DFT results

With r²SCAN+rVV10, we obtain for CuCdGaS3 in Cc a net spin moment of 0.0 μB per atom.

Calculations on a (131)-oriented surface of Ta5V in No. 65 with r2SCAN meta-GGA yield a surface energy γ of 2.5 J/m².

Calculations on CrP2O7 in No. 4 (temperature: 300) with Boltzmann equation in the hybrid HSE06 (remark: without scattering by spins) yield an average κL at room temperature (HSE06, BTE) of 4.69 W m-1 K-1, a min. principal κL (300 K, BTE, HSE06) of 3.60 W m-1 K-1 and a ratio of κL along the most conductive direction to that along the least conductive at room temperature (Boltzmann transport, HSE06) of 1.75.

With isotropic Eliashberg theory in r²SCAN, we obtain for TiNbB4 in No. 191 a r2SCAN superconducting transition temperature from isotropic Eliashberg theory including any spin-orbit correction of 0.0 K.

Calculations on TiW4 in R-3m with r2SCAN meta-GGA yield a calculated density of 16.44 g cm⁻³, a decomposition energy (negative if stable) of -11 meV atom⁻¹, a cohesive energy per atom of 7.40 eV atom⁻¹ and a DOS at EF of 0.41 per eV per atom.

With r²SCAN+U, we obtain for FeTe6O13 in No. 148 (remark: without LO-TO splitting) a top zone-centre optical mode of 780 1/cm.

Calculations on SrNb2O4 in No. 57 with an optimally tuned hybrid (PBE-based, with a spin-orbit correction) yield a calculated difference between the minimum direct gap and the fundamental gap with the optimally tuned hybrid functional of 0.32 eV.

Calculations on BiRuTe in No. 14 with AMSET without the carriers' screening of phonons (r²SCAN's bands fitted to HSE06's, with spin-orbit coupling) yield an AMSET electron drift mobility at T = 600 K of 48 cm²/(V s), a maximum n-type power factor at 600 K (AMSET) of 42.1 μW/(cm K²), an n-type Seebeck coefficient S (10¹⁹ cm⁻³, 600 K, AMSET) of -411 μV/K, a peak n-type ZT at 600 K with an assumed lattice thermal conductivity of 1.07, an electron drift mobility along the second-best axis at T = 600 K from AMSET of 62 cm²/(V s) and an electron POP scattering rate at 600 K (undoped crystal) of 41.1 per ps.